Computed values

According to HSE06, Ca8Cd3Ag in P422, no. 89 has a density of states within about 0.4 eV of the Fermi energy of 0.652 states/eV per atom.
At the PBEsol level, Ag2W3Mo3O16 in C2, no. 5 shows a density of states within about 0.4 eV of the Fermi energy of 0.205 states/eV per atom.
According to r2SCAN, LiNi2As2 in Fmmm has a density of states within about 0.4 eV of the Fermi energy of 0.559 states/eV per atom and a highest Γ-point phonon frequency of the simulation cell of 270.0 cm-1.
At the MS-B86bl level, Mg3AlB8 in P6/mmm shows a density of states within about 0.4 eV of the Fermi energy of 0.184 states/eV per atom.
According to MS0, Ni2GeSi in Pmn21, no. 31 has a density of states within about 0.4 eV of the Fermi energy of 0.265 states/eV per atom.
At the r2SCAN level, CaMgInZn3 in I4/mmm (remark: doubtful) shows a density of states within about 0.4 eV of the Fermi energy of 0.284 states/eV per atom.
At the mBEEF level, Ba3La3AlGa2Si3 in C2, no. 5 (on the lattice of Ca3La3AlGa2Si3) shows a density of states within about 0.4 eV of the Fermi energy of 0.521 states/eV per atom.
At the HISS level, Nb2CrCN2 in Pm, no. 6 shows a density of states within about 0.4 eV of the Fermi energy of 0.199 states/eV per atom.